DFT results

1. tetragonal MgHfN2 (I4_1/amd, #141): r2SCAN's bands fitted to HSE06's (with spin-orbit coupling) input bandgap (HSE06+SOC) 1.73 eV
2. monoclinic Sr4SbI5 (C2/m, #12): r2SCAN's bands fitted to HSE06's (with spin-orbit coupling) input bandgap (HSE06+SOC) 2.09 eV
3. NaMg4P3 (R-3m): r2SCAN's bands fitted to HSE06's (with spin-orbit coupling) input bandgap (HSE06+SOC) 2.00 eV
4. triclinic LaVN3 (P1, #1): r2SCAN's bands fitted to HSE06's (with spin-orbit coupling) input bandgap (HSE06+SOC) 1.61 eV
5. monoclinic BaSnS2 (P2_1/c, #14): r2SCAN's bands fitted to HSE06's (with spin-orbit coupling) input bandgap (HSE06+SOC) 2.36 eV
6. chalcopyrite CdSiAs2 (I-42d): r2SCAN's bands fitted to HSE06's (with spin-orbit coupling) input bandgap (HSE06+SOC) 1.51 eV
7. monoclinic Mg2Sn2As3P (C2, #5): r2SCAN's bands fitted to HSE06's (with spin-orbit coupling) input bandgap (HSE06+SOC) 1.41 eV
8. tetragonal Ba2CuScO4 (P4/mmm, #123): r2SCAN's bands fitted to HSE06's (with spin-orbit coupling) input bandgap (HSE06+SOC) 3.40 eV
9. stannite Cu2ZnSiTe4: r2SCAN's bands fitted to HSE06's (with spin-orbit coupling) input bandgap (HSE06+SOC) 0.83 eV
10. monoclinic PbCu2O2 (C2/c, #15): r2SCAN's bands fitted to HSE06's (with spin-orbit coupling) input bandgap (HSE06+SOC) 1.57 eV
11. monoclinic Al2Si2O7 (C2/c, #15): r2SCAN's bands fitted to HSE06's (with spin-orbit coupling) input bandgap (HSE06+SOC) 7.19 eV
12. rhombohedral TlBiS2 (R-3m, #166): r2SCAN's bands fitted to HSE06's (with spin-orbit coupling) input bandgap (HSE06+SOC) 0.38 eV
13. Bi2Se2S (Pnma): r2SCAN's bands fitted to HSE06's (with spin-orbit coupling) input bandgap (HSE06+SOC) 1.00 eV
14. monoclinic HgCd2Te3 (Cc, #9): r2SCAN's bands fitted to HSE06's (with spin-orbit coupling) input bandgap (HSE06+SOC) 0.72 eV
15. Sr4BiNTe (I4mm): r2SCAN's bands fitted to HSE06's (with spin-orbit coupling) input bandgap (HSE06+SOC) 0.94 eV
16. zincblende GaP: r2SCAN's bands fitted to HSE06's (with spin-orbit coupling) input bandgap (HSE06+SOC) 2.22 eV
17. orthorhombic Ca2ZnP2 (Cmc2_1, #36): r2SCAN's bands fitted to HSE06's (with spin-orbit coupling) input bandgap (HSE06+SOC) 1.68 eV
18. hexagonal KCuTe (P6_3/mmc, #194): r2SCAN's bands fitted to HSE06's (with spin-orbit coupling) input bandgap (HSE06+SOC) 1.44 eV
19. tetragonal CuCd2GaTe4 (I-42m, #121): r2SCAN's bands fitted to HSE06's (with spin-orbit coupling) input bandgap (HSE06+SOC) 1.05 eV
20. tetragonal AgZn2InS4 (I-4, #82), temperature: 900, bands: hse06, carriers: holes, doping: 19: r2SCAN's bands fitted to HSE06's (with spin-orbit coupling) input bandgap (HSE06+SOC) 2.10 eV
21. K2GeP2 (Ibam): r2SCAN's bands fitted to HSE06's (with spin-orbit coupling) input bandgap (HSE06+SOC) 1.91 eV
22. monoclinic Cu2Al2Te3S (C2, #5): r2SCAN's bands fitted to HSE06's (with spin-orbit coupling) input bandgap (HSE06+SOC) 1.94 eV
23. monoclinic Zn2Sn2SbP3 (C2, #5): r2SCAN's bands fitted to HSE06's (with spin-orbit coupling) input bandgap (HSE06+SOC) 1.00 eV
24. tetragonal CaCu2O4 (I4_1/a, #88): r2SCAN's bands fitted to HSE06's (with spin-orbit coupling) input bandgap (HSE06+SOC) 2.31 eV